DFT results

We ran r2SCAN+rVV10 on a surface Ir atom (bonded to O and 9 Ir, and to In of the adsorbate; 1.2 Å below the adsorbate-free surface's top heavy atom; one of 3 alike) beside intact adsorbed InCl3 on Ir(111) with a quarter monolayer of O adsorbed at fcc hollows in a (2×2) pattern (coverage 0.98 per nm²) (remark: partly dissociated, with a bond stretched by over 18%) and found that its bond length Ir-O is 2.05 Å, its shortest bond length Ir-Ir is 2.63 Å, its longest bond length Ir-Ir is 2.81 Å and its bond length Ir-In (to the adsorbate) is 2.89 Å.